Within ωB97M-V//r2SCAN+rVV10, the etch step (*O)SiF3 + H2O(g) → *OH + SiF3(OH)(g) (H2O breaking the last Si-O back bond; once the site has reacted with 1 HF) on α-quartz SiO2(0001) with 9.7 OH per nm², all in geminal Si(OH)2 pairs (in-plane supercell area: 1.44 nm2) (remark: r2SCAN+rVV10 missed its lab check on barriers) is found to have an activation barrier (from the adsorbed state) of 1.33 eV, a transition-state energy (relative to the separated reactants) of 0.94 eV, a reverse barrier (from the adsorbed products) of 1.26 eV and an overall barrier (largest rise from any state to a later one, desorption included) of 1.33 eV. The etch step (*Si)3SiH + HCl(g) → (*Si)2SiHCl + *SiH (HCl breaking the Si-Si back bond) on (111) surface of silicon with one H atop every top-layer Si atom (in-plane supercell area: 1.15 nm2) was studied in rev-vdW-DF2//r2SCAN+rVV10 (remark: r2SCAN+rVV10 missed its lab check on barriers), where its activation barrier (from the adsorbed state) equals 1.63 eV, its transition-state energy (relative to the separated reactants) equals 1.49 eV, its reverse barrier equals 1.47 eV and its overall barrier (largest rise from any state to a later one) equals 1.63 eV.